First-principles data

compound, symmetry, system, method, total magnetic moment per atom [μB/atom]
cubic Ta-Ru-Co-Ga compound TaRuCoGa, "F-43m, no. 216", +2% (111) biaxial strain, LDA (VWN), 0.19
CuTiO3, P-1, -, LDA+U, 0.10